Q: What does RPBE//rev-vdW-DF2 give for *CH3C → *CH2C + *H over Rh(100)?
A: The activation barrier from the adsorbed reactant is 0.82 eV.

Task: estimate the r²SCAN+rVV10//rev-vdW-DF2 result for the reaction N2O* → NO* + N* on Ru(0001) precovered with 1.3 dmpd per nm² (1.59 nm² cell, dmpd: 2,4-dimethylpentadienyl) (remark: the same calculation in rev-vdW-DF2 missed its lab check on clean surfaces' barriers).
Answer: activation barrier from the adsorbed reactant 0.20 eV, reverse activation barrier from the separately adsorbed products 2.41 eV and energy of the transition state relative to the gas-phase reactant -1.46 eV